Simulation summary

Experiment gives Co (Fm-3m) a Debye temperature of 410 K (cubic). vdW-DF2 gives Co (Fm-3m) a Debye temperature from elastic wave velocities of 448.6 K.
SevenNet-0 (machine-learned potential) gives LiFeHfO4 (I-4m2, tetragonal) a Debye temperature from elastic wave velocities of 440.6 K.
SevenNet-0 (machine-learned potential) gives MgMn3S4 (P-4m2, tetragonal) a Debye temperature from elastic wave velocities of 292.6 K.
PBEsol predicts that ScBi2FeO6 (R3, rhombohedral) (remark: not the ground state) has a Debye temperature from elastic wave velocities of 332.0 K.